Simulation summary

Calculations on TlPuO (thallium plutonium oxide) (P4/nmm) with r²SCAN yield a mean Tl Bader volume of 32.7 Å3, a mean Pu Bader volume of 20.8 Å3 and a mean O Bader volume of 12.4 Å3.

Calculations on Ba2TlSbO6 (Fm-3m) with r²SCAN yield a mean Tl Bader volume of 14.1 Å3, a mean Ba Bader volume of 22.7 Å3, a mean Sb Bader volume of 8.7 Å3 and a mean O Bader volume of 13.5 Å3.